hexagonal MgHf₄C₂As (P6̄m2, #187), +1.6% uniaxial strain along [0001]; r2SCAN meta-GGA; volume per atom 17 Å^3/atom
cubic Cu₃MoTe₄ (P4̄3m, #215); DFT-LDA (remark: doubtful: it includes the strain energy of another functional's geometry); enthalpy of formation 0.0 eV per atom
orthorhombic AlCuTe₂ (Fdd2, #43); evGW0@PBEsol; calculated bandgap 2.2 eV [measured: AlCuTe2 (chalcopyrite, I-42d): band gap = 2.06 eV (300 K)]
orthorhombic HfGeO₄ (Cmmm, #65), -1.2% biaxial strain in the (100) plane; MACE-MPA-0 (machine-learned potential); strain energy 4.784 meV per atom; mean biaxial stress (tension positive) -5.834 GPa
calcite-type GaBO3 (R-3c); DFT (PBEsol); strong-absorption edge at α = 10 × 10⁴ cm⁻¹ 5.935 eV; optical reflectance for 589 nm light 10.57 %; RI at 589 nm 1.963; extinction coefficient k at 589 nm 0.000; RI at 193 nm 2.622; extinction coefficient k at 193 nm 0.358
tetragonal Hg₂Au₅Mg (I4/mmm, #139); r2SCAN meta-GGA (remark: without LO-TO splitting); maximum zone-center phonon frequency (no LO-TO splitting) 225 cm⁻¹
monoclinic C₁₂H₈N₄O₂ (C2/m, #12); SevenNet-l3i5+D3(BJ) (machine-learned potential); enthalpy of formation -0.1 eV per atom
tetragonal NiCrMo₂N (P4/mmm, #123); DFT-LDA (remark: doubtful: it includes the strain energy of another functional's geometry); enthalpy of formation -0.3 eV per atom
tetragonal Al₂CoIr (P4/mmm, #123), +3% biaxial strain in the (001) plane; DFT-LDA; density of states N(E) averaged over approximately EF ± 0.2 eV 0.453 states/eV per atom; mean Fermi velocity ⟨vF⟩ 3.034 10⁵ m/s; maximum local spin moment 0.002 μ_B; spin polarization near the Fermi level 2.64 %
A7 P (R3̄m, #166), -3% biaxial strain in the (0001) plane; r2SCAN+D3(BJ); strain component in the direction normal to (0001) 2.650 %
cubic VCaO₃ (Pm3̄m, #221); DFT (PBEsol) (remark: doubtful); maximum local spin moment 0.245 μ_B
zinc-blende BeS (F-43m), -0.75% biaxial strain in the (111) plane; mBJ; direction-averaged hole mass mh (harmonic mean) 0.553 mₑ
tetragonal ordered CdSe₀.₅Te₀.₅ (P4/nmm, #129), +3% uniaxial strain along [100]; LAK; density of states N(E) averaged over approximately EF ± 0.2 eV 0.154 states/eV per atom
Co2Si3 (P-4c2); N12; calculated bandgap 0.0 eV
In2AlP3 (Imm2); mBJ; electron band mass 0.17 mₑ
tetragonal Sn₄MgTe₅ (I4/m, #87); DFT-LDA (remark: doubtful: the gap is so narrow that the bands may be crossed or inverted); calculated bandgap 0.1 eV
tetragonal Mn₂B (I4/mcm, #140), -1.5% biaxial strain in the (001) plane; PBEsol+DMFT; calculated bandgap 0.0 eV [measured: unstrained Mn2B (phase not stated): band gap = 0 eV (a metal, no gap)]
hexagonal AgPd₃AuNi (P6̄m2, #187); PET-OMat-S (machine-learned potential); G_VRH 22.92 GPa; polycrystalline Young's modulus (Hill) 65.23 GPa; stiffness matrix element C11 195.3 GPa; stiffness matrix element C12 161.0 GPa; stiffness matrix element C13 68.11 GPa; stiffness matrix element C33 280.5 GPa
monoclinic VTiZrSe₆ (Cm, #8); r2SCAN+D3(BJ); volume per atom 23 Å^3/atom
tetragonal Pt₂RhFe₅ (I4/mmm, #139); MACE-MPA-0 (machine-learned potential); G_VRH 70.79 GPa; polycrystalline Young's modulus (Hill) 190.4 GPa; stiffness matrix element C11 310.6 GPa; stiffness matrix element C12 95.92 GPa; stiffness matrix element C13 195.6 GPa; stiffness matrix element C33 256.6 GPa
rhombohedral Zn₂IrMgO₆ (R3, #146), at 15 GPa; DFT (PBEsol); density of states N(E) averaged over approximately EF ± 0.2 eV 0.574 states/eV per atom
trigonal GaCrF₆ (P3, #143); HSE06 hybrid DFT; enthalpy of formation -2.9 eV per atom
tetragonal Cu₃Hf₄ (I4/mmm, #139); PET-OMAD-S (machine-learned potential); stiffness matrix element C44 70.21 GPa; Hill-averaged Poisson ratio 0.319; polycrystalline P-wave velocity 3.836 km/s; aggregate shear-wave velocity VS 1.978 km/s; Debye characteristic temperature from elastic data 255.7 K
K2Se5 (C2/m), at 1 GPa; DFT (PBEsol); volume per atom 27 Å^3/atom
TiMnTe4 (C2/m), at 8 GPa; DFT-LDA; calculated bandgap 0.0 eV
monoclinic Ni₅PtCoPd₃ (Pm, #6); DFT (PBEsol); minimum first-shell distance around Ni 2.474 Å; largest Ni–ligand distance in the first coordination shell 2.754 Å
tetragonal Mn₂BaAs₂O (P4/mmm, #123), spins 120° spiral; DFT-LDA; calculated bandgap 0.0 eV
tetragonal Al₂Mg₆Sr (P4/mmm, #123), +1.5% biaxial strain in the (001) plane; N12-SX (remark: doubtful); density of states N(E) averaged over approximately EF ± 0.2 eV 0.289 states/eV per atom
LiCuHgSiS4 (I-4); DFT (PBEsol); volume per atom 19 Å^3/atom
rhombohedral Au₄CaSb₂ (R3̄m, #166); SOGGA; volume per atom 21 Å^3/atom
hexagonal SnInCu₆ (P6̄m2, #187), +1.5% biaxial strain in the (0001) plane; PET-OMat-S (machine-learned potential); strain energy 3.326 meV per atom; mean biaxial stress (tension positive) 2.376 GPa
tetragonal SnZnAg₂S₄ (P4̄2c, #112); DFT (PBEsol); volume per atom 22 Å^3/atom